rMS-RPBEl gives Ir at the W position (site 2 of 2) in monoclinic WO3 in P2_1/c (1 out of 8) (remark: doubtful) a M_tot per cell of 3.001 μ_B and a maximum local spin moment of 1.173 μ_B.

OFR2 gives Zn at the Ta position in M-type TaLuO4 (1 out of 4) a M_tot per cell of 3 μ_B and a maximum local spin moment of 0.651 μ_B.

rVV10 predicts that Br at the S position (site 4 of 4) in VWTa2S8 in P-6m2 (1 out of 24) (remark: doubtful) has a M_tot per cell of 3.81 μ_B.

r2SCAN gives Cr at the Ta position in Ta2O5 in Cmmm (1 out of 8) a M_tot per cell of 1 μ_B and a maximum local spin moment of 0.946 μ_B.

r2SCAN gives As substituting for Se (site 2 of 2) in Tl2Se3 in P-1 (1 in 18) a M_tot per cell of 0.999 μ_B and a maximum local spin moment of 0.260 μ_B.

LDA gives Sb at the S position (site 7 of 8) in Sn3TiS8 in P3m1 (1 out of 24) (remark: doubtful: the moment doesn't fit the electron count, so bands are partly filled on this k-mesh) a M_tot per cell of 0.730 μ_B and a maximum local spin moment of 0.244 μ_B.

r2SCAN+rVV10 gives Ta at the Mn position in tau-AlMn (1 out of 16) (remark: doubtful) a M_tot per cell of 40.37 μ_B.

HSE06 predicts that FeLiCsS2 in Cmme has a M_tot per cell of 24 μ_B and a maximum local spin moment of 3.516 μ_B.

rVV10 gives a neutral In vacancy in ordered In0.25Ga0.75S in R3m (32 atoms/cell) (remark: doubtful) a M_tot per cell of 0.926 μ_B.

r2SCAN predicts that Ta at the vanadium position (4-fold site) in VSc2O5 in I-4 (1 out of 5) has a M_tot per cell of 5 μ_B and a maximum local spin moment of 1.015 μ_B.

r2SCAN+rVV10 predicts that Pt at the Bi position in TaBiBa2O6 in R-3 (1 out of 4) has a M_tot per cell of 1 μ_B and a maximum local spin moment of 0.706 μ_B.

r2SCAN predicts that a neutral K interstitial in RuAgKCl6 in P312 (27 atoms/cell) has a M_tot per cell of 5 μ_B and a maximum local spin moment of 1.155 μ_B.